* Pd2PtSn4 (C2/m, No. 12): r2SCAN average distance from the Pt site to its 8 nearest neighbors 2.780 angstrom
* Ta8Nb2Pt (C2/m): r2SCAN average distance from the Pt site to its 8 nearest neighbors 2.837 angstrom